## Nb7P4 in C2/m, No. 12, crystal structure from r²SCAN, cell edges b, c, a in order of increasing length
r²SCAN + Boltzmann transport with a constant mean free path results
remark: not checked against measurements
orbital contribution to the transverse MR ratio (3-axis avg., B·λ = 100 T·nm): 5.6 %
orbital contribution to the transverse MR ratio (3-axis avg., B·λ = 1000 T·nm): 99 %
longitudinal orbital MR (three-axis average, field × mean free path = 100 T nm): 3.4 %
longitudinal orbital MR (three-axis average, field × mean free path = 1000 T nm): 46 %

## Zr3Al4C6 in R-3m, No. 166, structure optimized with r2SCAN
PBEsol + Boltzmann transport with a constant mean free path results
remark: not checked against measurements
orbital contribution to the transverse MR ratio (3-axis avg., B·λ = 100 T·nm): 2.5 %
orbital contribution to the transverse MR ratio (3-axis avg., B·λ = 1000 T·nm): 88 %
longitudinal orbital MR (three-axis average, field × mean free path = 100 T nm): 1.3 %
longitudinal orbital MR (three-axis average, field × mean free path = 1000 T nm): 35 %

## CaHgSn in P63mc, No. 186, structure optimized with r2SCAN
LAK + Boltzmann transport with a constant mean free path results
remark: not checked against measurements
orbital contribution to the transverse MR ratio (3-axis avg., B·λ = 100 T·nm): 5.3 %
orbital contribution to the transverse MR ratio (3-axis avg., B·λ = 1000 T·nm): 170 %
longitudinal orbital MR (three-axis average, field × mean free path = 100 T nm): 1.8 %
longitudinal orbital MR (three-axis average, field × mean free path = 1000 T nm): 16 %

## TiCuGe in Pnma, No. 62, after r2SCAN structural relaxation, unit cell with b < a < c
LAK + Boltzmann transport with a constant mean free path results
remark: not checked against measurements
orbital contribution to the transverse MR ratio (3-axis avg., B·λ = 100 T·nm): 1.7 %
orbital contribution to the transverse MR ratio (3-axis avg., B·λ = 1000 T·nm): 46 %
longitudinal orbital MR (three-axis average, field × mean free path = 100 T nm): 1.1 %
longitudinal orbital MR (three-axis average, field × mean free path = 1000 T nm): 27 %